DFT results

crystal, symmetry, theory, strain ε of the best symmetry-retaining coincidence lattice with ZnO(0001) [%], area of the smallest interface cell matching the ZnO(0001) substrate to within 2% [Å²], misfit strain ε on the ZnO(0001) substrate (optimal simple match with symmetry preserved) [%], ε_misfit on ZnO(0001) (best simple lattice match) [%]
AlTi₄N₃ MAX phase, -, r²SCAN, 6.0, 145, 8.6, 8.6
Hf2 N3 Y2, "R-3m, #166", r²SCAN, 2.9, 118, 2.9, 2.9
Hf3 N8 Y5, "R-3m, #166", r²SCAN, 3.1, 118, 3.1, 3.1